Computed values

| Formula | Case | Theory | Remark | Vacancy-mediated migration barrier of an adjacent Ti atom into the empty site [eV] |
|---|---|---|---|---|
| Ti vacancy in amorphous Ti47N33O20 | mean over sites | PBEsol on r2SCAN geometries | not checked against measurements; a learned potential made the glass; sites were chosen for an easy hop of the host's atom | 1.05 |